Computed values

Task: estimate the r²SCAN+D3(BJ) result for C2N2Se in Pbca (on the lattice of C2N2S) (remark: doubtful: the result may have an error that comes from the set-up or the analysis).
Answer: average electron effective mass 1.39 m_e

Task: estimate the r²SCAN result for copper germanium telluride in No. 44.
Answer: mean atomic volume 26.8 Å³/atom

Q: What does HSE give for MnTl2SiSe4 in No. 121?
A: The unit cell dimension a is 8.141 Å, the c is 6.563 Å, the mass per unit volume is 6.167 g/cm³ and the mean nearest-neighbour (NN) spacing is 2.577 Å.

Task: estimate the TASK result for TiTa2HfO8 in No. 10.
Answer: magnetic moment per atom 0.17 Bohr magnetons per atom

Task: estimate the GGA-PBEsol result for Pb2NiSr in No. 63 (at a pressure of 3 GPa).
Answer: mean atomic volume 24.7 Å³/atom

Task: estimate the GGA-PBEsol result for Co2Ru4Ni6Cu3 in C2/m (-2.25% uniaxial strain along [010], other dimensions held).
Answer: mean nearest-neighbour (NN) spacing 2.472 Å, shortest bond length from Co to its first coordination sphere 2.477 Å and longest Co–X distance (X = first-shell neighbor) 2.551 Å

Q: What does r²SCAN give for RuNi2Al3 in P-3m1 (+1.5% biaxial strain in the (11-20) plane)?
A: The unit cell dimension a is 4.141 Å, the c is 5.127 Å, the mass per unit volume is 6.619 g/cm³, the mean nearest-neighbour (NN) spacing is 2.494 Å, the shortest bond length from Ni to its first coordination sphere is 2.479 Å and the longest Ni–X distance (X = first-shell neighbor) is 2.574 Å.

Q: What does HSE give for Sc3Rh2Pt in P4/mmm?
A: The E_f is -1.30 eV/atom.

Q: What does r²SCAN give for GaAlMn2Ge2 in No. 74 (ferromagnetic (110) sheets with alternating magnetization)?
A: The D(E) averaged from about 0.4 eV below to about 0.4 eV above EF is 0.461 states/eV per atom and the maximum local spin moment is 2.885 Bohr magnetons.

Task: estimate the MS-PBEl result for Sn5Mg3 in No. 47 (remark: doubtful: it includes the strain energy of another functional's geometry).
Answer: E_f -0.12 eV/atom

Q: What does HSE06+D3 give for C7H6Cl4N2O2 in Cc (at 4 GPa)?
A: The calculated energy gap is 3.79 eV.

Q: What does rVV10 give for C7H8N2O2 in Cc?
A: The harmonic average of the effective mass of holes over crystal directions is 2.201 m_e.